{"compound": "CNH6F", "space_group": "R3m, no. 160", "system": "+1.5% biaxial strain in the (0001) plane, other dimensions held", "method": "r2SCAN+D3(BJ)", "lowest optical phonon at the zone centre (negative if imaginary) [cm⁻¹]": 123.7}
{"compound": "ordered BaHf0.5Zr0.5O3", "space_group": "P4/mmm, no. 123", "system": "-0.8% biaxial strain in the (001) plane", "method": "r²SCAN", "energy relative to the unstrained cell [meV/atom]": 2.471, "mean in-plane stress, positive in tension [GPa]": -3.149}
{"compound": "Hf3 Nb3 Pd2", "space_group": "Immm, no. 71", "method": "SevenNet-l3i5 (machine-learned potential)", "bulk modulus [GPa]": 142}
{"compound": "C1 Ta1 Ti1", "space_group": "Cm, no. 8", "system": "on the lattice of TaVC", "method": "HSE06", "computed band gap [eV]": 0.00}
{"compound": "Pb2Zn2S3Te", "space_group": "P3m1", "method": "GW (G0W0 from HSE06)", "computed smallest direct gap [eV]": 1.746}
{"compound": "In6 O12 W1", "space_group": "R-3, no. 148", "method": "r²SCAN", "energy of formation [eV/atom]": -1.94}
{"compound": "Ge1 W1 Zr1", "space_group": "P-62m, no. 189", "system": "on the lattice of TiWGe", "method": "r²SCAN", "phonon-limited resistivity at 300 K [μΩ cm]": 91.0}
{"compound": "Ca1 Mg1 Si3", "space_group": "Pmn21, no. 31", "method": "GGA-PBEsol", "remark": "without LO-TO splitting", "top optical phonon [cm-1]": 440}
{"compound": "ordered Hg0.6Zn0.4Te", "space_group": "I-4m2, no. 119", "system": "+1.2% uniaxial strain along [001]", "method": "r2SCAN+D3(BJ)", "energy relative to the unstrained cell [meV/atom]": 0.419, "uniaxial stress, positive in tension [GPa]": 0.357}
{"compound": "Al1 In2 P2 Sb1", "space_group": "P3m1, no. 156", "method": "r²SCAN", "remark": "doubtful", "lattice thermal conductivity along the c axis at 300 K [W/(m K)]": 29.62}
{"compound": "Ba2SrCaC4O12", "space_group": "Pm", "method": "RS-DDH", "computed band gap [eV]": 8.39}
{"compound": "ordered KNaSe0.5Te0.5", "space_group": "P4mm, no. 99", "method": "PET-OMAD-S (machine-learned potential)", "remark": "without LO-TO splitting", "top optical phonon [cm-1]": 195}